Computed values

Cl on the Ru site at the coincidence interface between RuAl(110) and Ti-terminated TiN(111), most favorable segregation site, 1 solute per 1.64 nm², supercell with 13:21 surface cells, rotation angle 11.3°, in-plane strains in TiN of 1.7% and -1.2% by r²SCAN (remark: an idealized interface, with no sites tried inside the TiN) → Voronoi atomic volume of segregated Cl 15.7 Å3